BaAg₆O₈Cl (space group Fm-3m, #225) by r²SCAN => enthalpy of formation -0.5 eV atom⁻¹
Sn(NH3)2Br2 (space group Imm2) by r²SCAN+rVV10 => enthalpy of formation -0.5 eV atom⁻¹
NbSeF₃ (space group R3m, #160) by r²SCAN+D4 => enthalpy of formation -2.4 eV atom⁻¹
GaRhO₃ (space group Pna2₁, #33) by r²SCAN => enthalpy of formation -1.4 eV atom⁻¹
ordered Ga₀.₈₇₅Al₀.₁₂₅ (space group Pm, #6) by r²SCAN+rVV10 => enthalpy of formation 0.0 eV atom⁻¹
PdPtP₄ (space group P2₁/c, #14) by r²SCAN+rVV10 => enthalpy of formation -0.6 eV atom⁻¹
SrNdCrO₄ (space group I4mm, #107) by r²SCAN+U => enthalpy of formation -3.1 eV atom⁻¹
LiSnP (space group R-3m, #166) by r²SCAN => enthalpy of formation -0.3 eV atom⁻¹